Crystal  Symmetry  Case  Functional  Result
Hg4Ir4O13  F-43m, cubic  -  r2SCAN  calculated density 11.23 g/cm³; energy relative to competing phases 45 meV atom⁻¹; E_coh 3.88 eV per atom; density of states at the Fermi level 0.37 per eV per atom
NaYO2  P63/mmc, hexagonal  -  the study of doping limits (r2SCAN, against HSE06's band edges)  p-type pinning energy relative to the VBM 1.07 eV; CBM energy minus n-type Fermi-level pinning energy 1.14 eV
zircon-type HfSiO4  -  Na_i center  the study of a defect (r2SCAN, against HSE06's band edges)  energy of formation of the defect with the Fermi energy at the gap centre, in the growth limit that favours it 2.31 eV; sodium interstitial defect formation energy relative to the pure element, with the Fermi level at midgap 1.47 eV
Zr7VNi8As8  Pm, monoclinic  ISPIN = 1  r2SCAN  average volume per atom 15.0 Å³/atom
KSc4ZrOsIr3Au2  P4mm, tetragonal  -  PBEsol  rigidity modulus 48 GPa; E 125 GPa
Nb3IrB4  Pmmm, orthorhombic  -  r2SCAN  rigidity modulus 148 GPa; E 379 GPa
Cs2Th2Se5  Cmc21, orthorhombic  -  r2SCAN+rVV10  formation energy from the elements -1.89 eV per atom
Ca2AgCd3As4  P-3m1, trigonal  -  r2SCAN  net spin moment 0.00 μ_B/atom
BiSbTe3  P3m1, trigonal  -  HSE06  calculated direct gap Eg^dir 0.79 eV
Sr2HfZrO6  P21/c, monoclinic  -  G₀W₀@r2SCAN (with r2SCAN's spin-orbit coupling added)  calculated direct bandgap Eg,dir (G0W0 with SOC) 6.19 eV; calculated G₀W₀+SOC gap difference Eg(direct) − Eg(fundamental) 0.00 eV
SbTe2  C2/m  -  r2SCAN+rVV10  formation energy from the elements -0.07 eV per atom
Cs6Sb2Se7  P21  (10-1) surface  r2SCAN+rVV10  electron affinity χ from a semilocal functional 2.65 eV; semilocal ionization energy 4.18 eV
LuGaO3  R3c, rhombohedral  -  r2SCAN  formation energy from the elements -2.92 eV per atom
BaAg2SiSe4  I-42m  -  r2SCAN+rVV10  formation energy from the elements -0.92 eV per atom
W3FeB3  Cmcm, orthorhombic  -  r2SCAN  net spin moment 0.23 μ_B/atom
BiW2O7  P2/c, monoclinic  compare: mixture  BEEF-vdW  BEEF-vdW formation energy -1.903 eV per atom; standard deviation σ_BEEF of the formation energy E_f 0.255 eV per atom; spread of ΔE = E − E(competing-phase mixture) 26 meV atom⁻¹; ensemble fraction with E < E(competing-phase mixture) 3 %
tenorite (CuO)  -  (10-1) facet  r2SCAN+U+rVV10  surface energy 1.65 J m-2
luzonite Ga3AlAs4  P-43m, cubic  -  r2SCAN+rVV10  rigidity modulus 47 GPa; E 116 GPa
CuPN2  I-42d  -  r2SCAN  rigidity modulus 108 GPa; E 279 GPa
YZrN2(10-14) surface  R-3m, rhombohedral  -  r2SCAN  fluorine adsorption energy calculated with the r²SCAN functional -2.44 eV
Al4Si4C7  R-3m, rhombohedral  -  r2SCAN  bulk elastic modulus 196 GPa
MgCu3(10-14) surface  R-3m, rhombohedral  -  r2SCAN  surface energy 1.44 J m-2
Zn8B12O25  Cm, monoclinic  -  r2SCAN+rVV10  average volume per atom 9.1 Å³/atom
CaAu  Cmcm  -  r2SCAN  average formation energy E_f for a vacancy set 1.14 eV